DFT results

Compound; System; Theory; Remark; (+1/0) charge transition level above the a-InGaZnO4 VBM [eV]
N_O with added F near the a-SiO2/a-InGaZnO4 interface; 6.5 Å into the amorphous InGaZnO4 from interface 1; TASK; "one site in one model; a metastable level in HSE06; the glass itself may hold the carrier; includes a wider rearrangement of the stack; its depth differs with its charge; the same calculation in HSE06 missed its lab check"; 1.89